Computed values

We ran LDA on rock salt Al0.67Sc0.33N with P on 4.17% of the anion sites (fully relaxed, single Al32Sc16P2N46 SQS) (remark: the same calculation in r2SCAN+rVV10 missed its lab check) and found that its energy referenced to the wurtzite polymorph is 79.1 meV per formula unit.

We ran PBEsol on B3-type AlN with cation-site occupancies of 12.5% Mg and 12.5% Zr (fully relaxed, single Al36Mg6Zr6N48 SQS) (remark: not checked against measurements) and found that its energy referenced to the wurtzite polymorph is 38.9 meV per formula unit.